Calculated properties

DFT-r2SCAN run on monoclinic Y2Pt6Ge (space group C2/m, no. 12) finished: B_0 = 173 GPa
r2SCAN+rVV10 run on triclinic (NO)(B2F7) (space group P1, no. 1) finished: B_0 = 20 GPa
r2SCAN+rVV10 run on CuGaGe2P4 (space group Pc) finished: B_0 = 93 GPa
DFT-r2SCAN run on monoclinic SrThV2O8 (space group Pc, no. 7) finished: B_0 = 87 GPa
r2SCAN+D4 run on monoclinic TiTaTe4 (space group P2/m, no. 10) finished: B_0 = 29 GPa
DFT-r2SCAN run on rhombohedral W3B5 (space group R32, no. 155) finished: B_0 = 347 GPa
DFT-r2SCAN run on delafossite CuTaN2 (space group R-3m, no. 166) finished: B_0 = 220 GPa
DFT-r2SCAN run on monoclinic LiLa2O2(AsO4) (space group C2, no. 5) finished: B_0 = 105 GPa
r2SCAN+rVV10 run on Zn2Sn2SbAs3 (space group C2) finished: B_0 = 60 GPa
r2SCAN+rVV10 run on tetragonal MgBeSiS4 (space group I-4, no. 82) finished: B_0 = 52 GPa
DFT-r2SCAN run on Mn4Fe3Co8Ge (space group Pm-3m) finished: B_0 = 204 GPa
DFT (LDA) run on hexagonal GaV4N3 (space group P63/mmc, no. 194) finished: B_0 = 283 GPa
r2SCAN+U run on hexagonal LiLuMo3O8 (space group P63mc, no. 186) finished: B_0 = 158 GPa
r2SCAN+rVV10 run on cubic NaLiTlBi (space group F-43m, no. 216) finished: B_0 = 30 GPa
r2SCAN+rVV10 run on NaBi (space group P4/mmm) finished: B_0 = 34 GPa
r2SCAN+rVV10 run on triclinic CuIn3Se5 (space group P1, no. 1) finished: B_0 = 38 GPa
DFT-r2SCAN run on monoclinic ZnGaTiN3 (space group P21, no. 4) finished: B_0 = 180 GPa
r2SCAN+rVV10 run on beta-NaFeO2-type LiInSe2 finished: B_0 = 35 GPa
DFT-r2SCAN run on monoclinic BiScCl6 (space group C2, no. 5) finished: B_0 = 10 GPa
DFT-PBEsol run on orthorhombic W4Al3B4 (space group Immm, no. 71) finished: B_0 = 253 GPa
DFT-r2SCAN run on hexagonal Tb4YN3 (space group P63/mmc, no. 194) finished: B_0 = 93 GPa
r2SCAN+rVV10 run on CsDyCdTe3 (space group Cmcm) finished: B_0 = 22 GPa
DFT-PBEsol run on monoclinic Mg4HfSn(CN2)2N4 (space group P2/m, no. 10) finished: B_0 = 147 GPa
r2SCAN+rVV10 run on PtGeS (space group P213) finished: B_0 = 153 GPa